{"compound": "CsCl-type rubidium iodide", "method": "r2SCAN+rVV10", "bulk modulus B [GPa]": 16, "measured": "bulk modulus = 10.1 GPa (CsCl structure, high-pressure phase, equation-of-state fit extrapolated to zero pressure, high-pressure X-ray diffraction)"}
{"compound": "TlPd3O4", "space_group": "Fm-3m", "method": "r2SCAN", "shear elastic modulus [GPa]": 41, "Young's modulus [GPa]": 114}
{"compound": "TiIn31P32", "space_group": "P-43m", "method": "r2SCAN+rVV10", "magnetization M [Bohr magnetons per atom]": 0.00}
{"compound": "Mg3Ti4Co4Cu3Sb7", "space_group": "R3", "system": "(41-50) surface, no spin", "method": "r2SCAN", "remark": "may be polar", "surface energy per unit area [J/m^2]": 1.42}
{"compound": "WAs2O7", "space_group": "P1", "method": "r2SCAN", "theoretical band gap [eV]": 2.31}
{"compound": "TaMoSi2N5", "space_group": "R3m", "method": "r2SCAN", "formation energy [eV/atom]": -1.08}
{"compound": "BeTh4Zr2Cl12", "space_group": "P-1", "method": "r2SCAN+rVV10", "density [g/cm³]": 4.89, "E_hull (compound itself excluded from the hull) [meV/atom]": 75, "cohesive energy [eV/atom]": 4.99}
{"compound": "(20-3) ScZr2Ni2 surface", "space_group": "C2/m", "system": "no spin", "method": "r2SCAN", "E_vac − EF [eV]": 3.28}
{"compound": "TlLa3O6", "space_group": "R-3", "method": "HSEsol", "theoretical band gap [eV]": 3.80}
{"compound": "Na4W5S20", "space_group": "P1", "system": "(001) surface", "method": "r2SCAN+rVV10", "surface energy per unit area [J/m^2]": 0.12}
{"compound": "SrHgS2", "space_group": "R-3m", "method": "derived from HSE06, and from the study of doping limits (r2SCAN, against HSE06's band edges)", "energy difference between the n-type and p-type doping limits [eV]": 2.69}
{"compound": "Ti2W3SbAs9", "space_group": "C2/m", "method": "r2SCAN", "density [g/cm³]": 9.00, "E_hull (compound itself excluded from the hull) [meV/atom]": 54, "cohesive energy [eV/atom]": 4.41, "N(EF) [per eV per atom]": 0.16}